{"formula": "Na2CuAg3Cl6", "sg": "C2", "case": "-2.4% biaxial strain in the (100) plane", "xc": "PBEsol", "unit-cell parameter b [Å]": 5.879, "lattice parameter c [Å]": 7.944, "calculated density [g/cm³]": 3.616, "average nearest-neighbor distance [Å]": 2.447, "maximum distance from Na to its first-shell neighbors [Å]": 2.663}
{"formula": "PbAg2Se2", "sg": "P-3m1", "xc": "r2SCAN", "formation energy per atom [eV per atom]": -0.33}
{"formula": "CaCo2SiGa", "sg": "I4mm", "xc": "HISS", "min. optical phonon freq. at Γ (imag. as negative) [cm^-1]": 185.4}
{"formula": "V6RuMo", "sg": "P4/mmm", "xc": "LDA", "calculated energy band gap [eV]": 0.00}
{"formula": "Lu2RhNi3", "sg": "R-3m", "xc": "HSE06", "compression modulus [GPa]": 142}
{"formula": "MgHgSe2", "sg": "Pmn21", "xc": "r²SCAN-L", "formation energy per atom [eV per atom]": -0.72}
{"formula": "NbW2S4Te2", "sg": "Cm", "case": "at 1.5 GPa", "xc": "rVV10", "density of states within about 0.2 eV of the Fermi energy [states/eV per atom]": 0.434}
{"formula": "Y2CoGa3", "sg": "Cm", "xc": "r2SCAN", "mean first-shell distance ⟨R⟩ for the Ga site [Å]": 2.462}
{"formula": "Fe4HfSi3", "sg": "P4/mmm", "case": "-3% biaxial strain in the (001) plane, other dimensions held", "xc": "r2SCAN", "average nearest-neighbor distance [Å]": 2.374, "shortest center-to-vertex distance in the Fe coordination polyhedron [Å]": 2.340, "maximum distance from Fe to its first-shell neighbors [Å]": 3.084}
{"formula": "GaAlAsSb", "sg": "R3m", "case": "-1% biaxial strain in the (0001) plane", "xc": "optB88-vdW", "atomic volume [Å^3/atom]": 27.1}
{"formula": "Ti3Ru", "sg": "Immm", "xc": "PBEsol", "density of states within about 0.2 eV of the Fermi energy [states/eV per atom]": 1.099, "Fermi-surface average of vF [10⁵ m/s]": 2.734, "Voigt–Reuss–Hill shear modulus [GPa]": 77.91, "Hill-averaged Young's modulus [GPa]": 200.8, "Poisson's ratio (Voigt–Reuss–Hill average)": 0.289, "aggregate compressional wave velocity VP [km/s]": 6.268}
{"formula": "HfTiTe4", "sg": "P2/m", "xc": "optB88-vdW", "compression modulus [GPa]": 30}